Calculated properties

Ag3Bi4O12 (Im-3) | r²SCAN | electrons per atom (filled shells, Ag 4d) 9.2 | band centre from the Fermi level (filled shells, Ag 4d) -4.41 eV | electrons per atom (filled shells, Bi 6s) 1.4 | band centre from the Fermi level (filled shells, Bi 6s) -8.83 eV | electrons per atom (filled shells, Bi 6p) 1.2 | band centre from the Fermi level (filled shells, Bi 6p) -4.68 eV